Computed values

Calculations on the second transition state in the aqueous oxidation of the Si-Si bond of Si(SiH3)2(OH)-SiH3 (a cluster model of silicon) by HO2⁻ (1 further explicit water, etchant at 1 mol/L, multistep oxidation; at this point: Si-O forms, Si-Si breaks, O-O breaks and H transfer) with B3LYP-D4/C-PCM (remark: the vibrations don't confirm a saddle) yield a r(Si–Si_leaving) of 2.469 Å and an abs(ν_imag) of 25 cm-1.
With B3LYP-D4/C-PCM, we obtain for the transition state in the aqueous cleavage of the Si-Si bond of SiH2(SiH3)-SiH3 (a cluster model of silicon) by HCl (3 further explicit waters, etchant at 1 mol/L, its parts already together, direct path with no adduct; at this point: Si-Cl forms, Si-Si breaks and H transfer) a r(Si–Si_leaving) of 3.256 Å, an abs(ν_imag) of 235 cm-1, a r(Si–Cl, forming) of 2.156 Å and a bond angle between the attacking and departing groups of 165 deg.
With B3LYP-D4/C-PCM, we obtain for the second transition state in the aqueous cleavage of the Si-Si bond of Si(OSiH3)2(SiH3)-SiH3 (a cluster model of silicon under its native oxide) by F⁻ (3 further explicit waters, etchant at 1 mol/L, associative path; at this point: Si-Si breaks) a r(Si–Si_leaving) of 3.138 Å and an abs(ν_imag) of 59 cm-1.
Calculations on the second transition state in the aqueous oxidation of the Si-Si bond of Si(OH)3-SiH3 (a cluster model of silicon) by HO2⁻ (no further explicit waters, etchant at 1 mol/L, multistep oxidation; at this point: Si-O forms, Si-Si breaks, O-O breaks and H transfer) with B3LYP-D4/C-PCM yield a r(Si–Si_leaving) of 2.472 Å and an abs(ν_imag) of 451 cm-1.
Calculations on the second transition state in the aqueous cleavage of the Si-Si bond of Si(SiH3)(OH)2-SiH3 (a cluster model of silicon) by HF (3 further explicit waters, etchant at 1 mol/L, associative path; at this point: Si-Si breaks and 2 H transfers) with B3LYP-D4/C-PCM yield a r(Si–Si_leaving) of 3.378 Å and an abs(ν_imag) of 51 cm-1.
With B3LYP-D4/C-PCM, we obtain for the second transition state in the aqueous cleavage of the Si-Si bond of SiH(OSiH3)(SiH3)-SiH3 (a cluster model of silicon's native oxide) by water (3 further explicit waters, in pure water, associative path; at this point: H transfer) a r(Si–Si_leaving) of 2.348 Å and an abs(ν_imag) of 249 cm-1.
Calculations on the third transition state in the aqueous cleavage of the Si-Si bond of SiH(GeH3)2-SiH3 (a cluster model of SiGe) by HF2⁻ (3 further explicit waters, etchant at 1 mol/L, associative path; at this point: 2 H transfers) with B3LYP-D4/C-PCM yield a r(Si–Si_leaving) of 4.013 Å and an abs(ν_imag) of 266 cm-1.
With B3LYP-D4/C-PCM, we obtain for the first intermediate in the aqueous cleavage of the Si-Si bond of Si(SiH3)(CH3)(OH)-SiH3 (a cluster model of silicon with carbon) by F⁻ (3 further explicit waters, etchant at 1 mol/L, associative path; at this point: adduct) a r(Si–Si_leaving) of 2.358 Å, a new Si–F bond length of 1.847 Å and an angle between the newly bound group and the leaving group at the reaction center of 85 deg.
With B3LYP-D4/C-PCM, we obtain for the intermediate in the aqueous cleavage of the Si-Si bond of Si(SiH3)2(OH)-SiH3 (a cluster model of silicon) by HF2⁻ (no further explicit waters, etchant at 1 mol/L, associative path; at this point: adduct) a r(Si–Si_leaving) of 2.349 Å, a new Si–F bond length of 1.795 Å and an angle between the newly bound group and the leaving group at the reaction center of 93 deg.
Calculations on the first transition state in the aqueous cleavage of the Si-Si bond of SiH2(SiH3)-SiH3 (a cluster model of silicon) by F⁻ with NH4⁺ (3 further explicit waters, etchant at 1 mol/L, its parts already together, associative path; at this point: Si-F forms) with B3LYP-D4/C-PCM yield a r(Si–Si_leaving) of 2.340 Å, an abs(ν_imag) of 96 cm-1, a r(Si–F, forming) of 2.224 Å and a bond angle between the attacking and departing groups of 86 deg.
Calculations on the transition state in the aqueous oxidation of the Si-Si bond of Si(BH3⁻)(SiH3)(OH)-SiH3 (a cluster model of silicon with boron) by peracetic acid (3 further explicit waters, etchant at 1 mol/L, one-step oxidation; at this point: 2 Si-O bonds form, Si-Si breaks, O-O breaks and 5 H transfers) with B3LYP-D4/C-PCM yield a r(Si–Si_leaving) of 2.454 Å, an abs(ν_imag) of 581 cm-1, a r(Si–O, forming) of 2.882 Å and a bond angle between the attacking and departing groups of 47 deg.
Calculations on the second intermediate in the aqueous cleavage of the Si-Si bond of SiF-Si under the dimer of a nine-atom cage cut from Si(100) and capped with H (a cluster model of silicon) by F⁻ (3 further explicit waters, etchant at 1 mol/L, associative path; at this point: with the bond broken and a new group on the center) with B3LYP-D4/C-PCM yield a r(Si–Si_leaving) of 3.871 Å.
With B3LYP-D4/C-PCM, we obtain for the first intermediate in the aqueous cleavage of the Si-Si bond of SiH2(OH)-SiH2OH (a cluster model of silicon) by HF (3 further explicit waters, etchant at 1 mol/L, associative path; at this point: adduct) a r(Si–Si_leaving) of 2.338 Å, a new Si–F bond length of 1.858 Å and an angle between the newly bound group and the leaving group at the reaction center of 93 deg.
Calculations on the second intermediate in the aqueous cleavage of the Si-Si bond of Si(SiH3)2(OH)-SiH3 (a cluster model of silicon) by water (helped by NH3) (3 further explicit waters, etchant at 1 mol/L, associative path; at this point: with the bond broken and a new group on the center) with B3LYP-D4/C-PCM yield a r(Si–Si_leaving) of 4.067 Å.
With B3LYP-D4/C-PCM, we obtain for the first intermediate in the aqueous cleavage of the Si-Si bond of Si(OH)3-SiH3 (a cluster model of silicon) by water (3 further explicit waters, in pure water, associative path; at this point: adduct) a r(Si–Si_leaving) of 2.343 Å.
With ωB97X-D3(BJ), we obtain for the transition state of the gas-phase oxidative addition Rh(C2H4)(acac) + Si2H6 → Rh(C2H4)(SiH3)2(acac) (singlet path; acac: acetylacetonate) a breaking Si–Si bond length of 2.44 Å, a Mayer bond order (MBO) of the Si–Si bond being broken of 0.71, a Rh-Si distance (shorter forming bond) of 2.39 Å, a Rh-Si Mayer bond order (shorter forming bond) of 0.55, a Rh-Si distance (longer forming bond) of 2.46 Å and a Rh-Si Mayer bond order (longer forming bond) of 0.55.